Simulation summary

| Crystal | Case | Theory | Remark | Result |
|---|---|---|---|---|
| Pt2 cluster adsorbed on clean TiN(100) | most stable cluster geometry obtained, surface reaction not included | DFT (PBEsol) | the same calculation in r2SCAN+rVV10 missed its lab check | energy gain per atom on clustering of isolated adatoms (positive if clustering is favourable) 0.39 eV; reaction energy for cluster(N) → cluster(N−1) + isolated adatom, all adsorbed 0.78 eV; formation energy per atom with respect to bulk metal 1.70 eV |
| a 3-atom Ru cluster on α-cristobalite SiO2(101) with 4.9 Si-CH3 per nm² | lowest form found, unreacted with the surface | rev-vdW-DF2 | the same calculation in r2SCAN+rVV10 missed its lab check; rests on an intact structure that is metastable against reacting with the surface | energy gain per atom on clustering of isolated adatoms (positive if clustering is favourable) 2.03 eV; formation energy per atom with respect to bulk metal 4.22 eV; cluster binding energy per atom with respect to atoms in vacuum (> 0 if bound) 2.94 eV |